First-principles data

[SevenNet-0 (machine-learned potential)] Ta4C2SbAs (P-6m2): bulk elastic modulus = 182 GPa
[SevenNet-0 (machine-learned potential)] Sc2YLaO8 (Cm): bulk elastic modulus = 121 GPa
[DFT (PBEsol)] OsBeSi (I4mm): bulk elastic modulus = 254 GPa
[DFT (PBEsol)] Zr5S2 (C2/c): bulk elastic modulus = 132 GPa
[DFT (PBEsol)] Au3Pd3Mg (P63/m): bulk elastic modulus = 160 GPa
[PET-MAD-S 1.6 (machine-learned potential)] Ga3AlLa3 (Imm2): bulk elastic modulus = 57 GPa
[DFT (PBEsol)] Pb4SnSe2Te3 (Cm): bulk elastic modulus = 47 GPa
[GFN1-xTB (tight binding)] Sn3Si5 (P3m1): bulk elastic modulus = 58 GPa
[DFT (PBEsol)] AuLaPH (P3m1): bulk elastic modulus = 95 GPa
[DFT (PBEsol)] MnCr2V (I4/mmm): bulk elastic modulus = 271 GPa
[MACE-MPA-0 (machine-learned potential)] Ni2PtCo3Fe4 (Amm2): bulk elastic modulus = 177 GPa
[PET-OMat-S (machine-learned potential)] Ta3Fe7CoSn (R3m): bulk elastic modulus = 135 GPa
[PET-OMat-S (machine-learned potential)] CrTi4Ge3 (I4/mcm): bulk elastic modulus = 142 GPa
[PET-OMat-S (machine-learned potential)] Zn3Ni2Nb (P4/mmm): bulk elastic modulus = 145 GPa
[HSE06 hybrid DFT] NaLi3B4C4 (P-6m2): bulk elastic modulus = 156 GPa
[DFT (PBEsol)] Cu2AsSe2S (Cmc21): bulk elastic modulus = 57 GPa